r²SCAN predicts that Ru at the fcc Cu Σ7 (321)[1̄11] symmetric tilt GB (Cu substitutional site, 1.8 Å off the boundary plane, 1 solute/0.96 nm²) (remark: this method missed its lab check) has a segregation energy from a substitutional site in bulk Cu (negative if bound) of -0.13 eV.